{"formula": "Zr2AlN MAX phase", "case": "+1.6% (0001) biaxial strain", "xc": "DFT (PBEsol)", "out-of-plane strain ε⊥ for the (0001) orientation [%]": -1.131}
{"formula": "ordered CdSe0.5Te0.5", "sg": "P3m1", "case": "+1.6% (0001) biaxial strain", "xc": "DFT (PBE)", "out-of-plane strain ε⊥ for the (0001) orientation [%]": -1.240}
{"formula": "Co2Pd2Mn", "sg": "R3m", "case": "-1.2% (0001) biaxial strain", "xc": "DFT (PBEsol)", "out-of-plane strain ε⊥ for the (0001) orientation [%]": 0.877}
{"formula": "InGaNAs", "sg": "P3m1", "case": "+0.8% (0001) biaxial strain", "xc": "DFT (PBEsol)", "out-of-plane strain ε⊥ for the (0001) orientation [%]": -0.624}
{"formula": "Pb2SiGeN4", "sg": "P3m1", "case": "-1% (0001) biaxial strain", "xc": "PBE+D3(BJ)", "out-of-plane strain ε⊥ for the (0001) orientation [%]": 0.200}
{"formula": "ordered In0.25Ga0.75Te", "sg": "P3m1", "case": "+3% (0001) biaxial strain", "xc": "PBE+D3(BJ)", "out-of-plane strain ε⊥ for the (0001) orientation [%]": -2.459}
{"formula": "ordered W0.5Mo0.5S2", "sg": "P-6m2", "case": "-3% (0001) biaxial strain", "xc": "PBE+D3(BJ)", "out-of-plane strain ε⊥ for the (0001) orientation [%]": 1.033}
{"formula": "Cu5Ge2", "sg": "R-3m", "case": "-2.4% (0001) biaxial strain", "xc": "DFT (PBE)", "out-of-plane strain ε⊥ for the (0001) orientation [%]": 1.947}